{"formula": "Sc3ZrP4", "sg": "C2/m", "xc": "DFT-r2SCAN", "crystal density [g/cm^3]": 3.90, "cohesive energy E_c [eV/atom]": 5.59, "N(E_F) [per eV per atom]": 0.212}
{"formula": "CaSn2P2", "sg": "P6_3/mmc", "xc": "optB86b-vdW", "crystal density [g/cm^3]": 3.96, "formation energy ΔE_cp relative to the most competing phases [meV atom⁻¹]": 57}
{"formula": "thallium fluoride", "sg": "F-43m", "xc": "DFT-PBE", "crystal density [g/cm^3]": 6.35, "formation energy ΔE_cp relative to the most competing phases [meV atom⁻¹]": 58, "cohesive energy E_c [eV/atom]": 3.26, "experimental value": "TlF (Pbcm): density = 8.36 g/cm³ (293 K), cohesive energy = 582 kJ/mol (heats of formation)"}
{"formula": "Ni2Fe2O5", "sg": "C2/m", "xc": "r2SCAN+U", "crystal density [g/cm^3]": 5.57, "formation energy ΔE_cp relative to the most competing phases [meV atom⁻¹]": 57}
{"formula": "potassium nickel(IV) periodate", "sg": "P312", "xc": "r2SCAN+rVV10", "crystal density [g/cm^3]": 4.21, "formation energy ΔE_cp relative to the most competing phases [meV atom⁻¹]": -8, "cohesive energy E_c [eV/atom]": 3.62}
{"formula": "BiMgS2Cl", "sg": "Pnma", "xc": "r2SCAN+rVV10", "crystal density [g/cm^3]": 4.94, "formation energy ΔE_cp relative to the most competing phases [meV atom⁻¹]": -11, "cohesive energy E_c [eV/atom]": 3.61}
{"formula": "MnRuO3", "sg": "P-1", "xc": "r2SCAN+rVV10", "crystal density [g/cm^3]": 6.58, "formation energy ΔE_cp relative to the most competing phases [meV atom⁻¹]": 76, "cohesive energy E_c [eV/atom]": 5.29}
{"formula": "Li2Ga", "sg": "Cmcm", "xc": "DFT-PBE", "crystal density [g/cm^3]": 2.98, "formation energy ΔE_cp relative to the most competing phases [meV atom⁻¹]": -10, "cohesive energy E_c [eV/atom]": 2.25, "N(E_F) [per eV per atom]": 0.25}
{"formula": "FeSn3O3N", "sg": "Imm2", "xc": "r2SCAN+rVV10", "crystal density [g/cm^3]": 6.49, "formation energy ΔE_cp relative to the most competing phases [meV atom⁻¹]": 131, "cohesive energy E_c [eV/atom]": 4.59}
{"formula": "LaTiSbO6", "sg": "P312", "xc": "DFT-r2SCAN", "crystal density [g/cm^3]": 5.48, "formation energy ΔE_cp relative to the most competing phases [meV atom⁻¹]": 8, "cohesive energy E_c [eV/atom]": 5.98}
{"formula": "Cs2TaOF5", "sg": "I4mm", "xc": "r2SCAN+rVV10", "crystal density [g/cm^3]": 4.97, "formation energy ΔE_cp relative to the most competing phases [meV atom⁻¹]": 31, "cohesive energy E_c [eV/atom]": 5.26}
{"formula": "NiTcO3", "sg": "R-3", "xc": "r2SCAN+rVV10", "crystal density [g/cm^3]": 6.66, "cohesive energy E_c [eV/atom]": 5.51}
{"formula": "RbCr3O8", "sg": "C2/m", "xc": "DFT-r2SCAN", "crystal density [g/cm^3]": 3.28, "formation energy ΔE_cp relative to the most competing phases [meV atom⁻¹]": -39, "cohesive energy E_c [eV/atom]": 4.89}
{"formula": "iridium heptafluoride", "sg": "Aea2", "xc": "DFT-r2SCAN", "crystal density [g/cm^3]": 4.57, "formation energy ΔE_cp relative to the most competing phases [meV atom⁻¹]": 76, "cohesive energy E_c [eV/atom]": 3.02}
{"formula": "Rb2AgFeCl6", "sg": "R-3m", "xc": "r2SCAN+U+rVV10", "crystal density [g/cm^3]": 3.47, "formation energy ΔE_cp relative to the most competing phases [meV atom⁻¹]": 16}
{"formula": "KNaMo2F6", "sg": "I4/mmm", "xc": "r2SCAN+U", "crystal density [g/cm^3]": 3.39, "formation energy ΔE_cp relative to the most competing phases [meV atom⁻¹]": 411}
{"formula": "sodium tetrafluoroborate", "sg": "P-4", "xc": "DFT-r2SCAN", "crystal density [g/cm^3]": 2.54, "formation energy ΔE_cp relative to the most competing phases [meV atom⁻¹]": 35, "cohesive energy E_c [eV/atom]": 4.94, "experimental value": "NaBF4 (phase not stated): density = 2.47 g/cm³ (298 K, orthorhombic crystals)"}
{"formula": "ReF7", "sg": "P-1", "xc": "r2SCAN+rVV10", "crystal density [g/cm^3]": 5.25, "formation energy ΔE_cp relative to the most competing phases [meV atom⁻¹]": -194, "cohesive energy E_c [eV/atom]": 4.04, "experimental value": "ReF7 (cubic, Im-3m): density = 4.32 g/cm³ (298 K)"}
{"formula": "KLaFeO3Br", "sg": "P4/nmm", "xc": "r2SCAN+U+rVV10", "crystal density [g/cm^3]": 4.80, "formation energy ΔE_cp relative to the most competing phases [meV atom⁻¹]": 231}
{"formula": "BaRu2Ge2", "sg": "P6_222", "xc": "DFT-r2SCAN", "crystal density [g/cm^3]": 7.45, "formation energy ΔE_cp relative to the most competing phases [meV atom⁻¹]": 15, "cohesive energy E_c [eV/atom]": 5.00, "N(E_F) [per eV per atom]": 0.20}
{"formula": "UO2Cl", "sg": "Cmcm", "xc": "DFT-r2SCAN", "crystal density [g/cm^3]": 6.35, "formation energy ΔE_cp relative to the most competing phases [meV atom⁻¹]": -26, "cohesive energy E_c [eV/atom]": 6.20}
{"formula": "Ca2NdMn6Si6", "sg": "I4/mmm", "xc": "DFT-r2SCAN", "crystal density [g/cm^3]": 4.54, "formation energy ΔE_cp relative to the most competing phases [meV atom⁻¹]": -16, "N(E_F) [per eV per atom]": 0.48}
{"formula": "Ba2CoMnO6", "sg": "C2/m", "xc": "r2SCAN+U", "crystal density [g/cm^3]": 5.94, "formation energy ΔE_cp relative to the most competing phases [meV atom⁻¹]": 4}
{"formula": "zirconium dichloride", "sg": "P-3m1", "xc": "r2SCAN+D4", "crystal density [g/cm^3]": 4.15, "N(E_F) [per eV per atom]": 0.329}
{"formula": "RbNaPb2Se3", "sg": "P-1", "xc": "DFT-r2SCAN", "crystal density [g/cm^3]": 5.27, "formation energy ΔE_cp relative to the most competing phases [meV atom⁻¹]": 17, "cohesive energy E_c [eV/atom]": 3.08}
{"formula": "Li2OsNbO6", "sg": "Pnn2", "xc": "DFT-r2SCAN", "crystal density [g/cm^3]": 6.03, "formation energy ΔE_cp relative to the most competing phases [meV atom⁻¹]": 51, "cohesive energy E_c [eV/atom]": 5.58}
{"formula": "Ca6PtPbN2", "sg": "Fm-3m", "xc": "DFT-r2SCAN", "crystal density [g/cm^3]": 4.96, "formation energy ΔE_cp relative to the most competing phases [meV atom⁻¹]": 0, "cohesive energy E_c [eV/atom]": 3.99}
{"formula": "nickel ferrite", "sg": "C2/m", "xc": "r2SCAN+U", "crystal density [g/cm^3]": 5.35, "experimental value": "NiFe2O4 (trevorite, Fd-3m): density = 5.165 g/cm³ (natural mineral, minor Fe, Mg and silica impurity)"}
{"formula": "CsAgBr3", "sg": "I4/mmm", "xc": "r2SCAN+rVV10", "crystal density [g/cm^3]": 5.13, "formation energy ΔE_cp relative to the most competing phases [meV atom⁻¹]": -36, "cohesive energy E_c [eV/atom]": 2.78, "N(E_F) [per eV per atom]": 0.22}
{"formula": "Li2Mn2O3", "sg": "I4/mmm", "xc": "DFT-r2SCAN", "crystal density [g/cm^3]": 4.31, "formation energy ΔE_cp relative to the most competing phases [meV atom⁻¹]": 107, "cohesive energy E_c [eV/atom]": 4.44, "N(E_F) [per eV per atom]": 0.19}
{"formula": "Cu5Be2I9", "sg": "P1", "xc": "r2SCAN+rVV10", "crystal density [g/cm^3]": 5.44, "formation energy ΔE_cp relative to the most competing phases [meV atom⁻¹]": 25, "cohesive energy E_c [eV/atom]": 2.93}
{"formula": "antimony(III) oxyfluoride", "sg": "P4/nmm", "xc": "DFT-PBE", "crystal density [g/cm^3]": 6.06, "formation energy ΔE_cp relative to the most competing phases [meV atom⁻¹]": 127, "cohesive energy E_c [eV/atom]": 3.98}